{"compound": "TiTa(PO4)3", "space_group": "R3c", "method": "HSE06 hybrid DFT", "calculated band gap Eg [eV]": 4.74}
{"compound": "NaMgF3", "space_group": "Pm-3m", "method": "HSE06 hybrid DFT", "calculated Eg (direct) [eV]": 8.80, "calculated band gap with SOC [eV]": 8.34}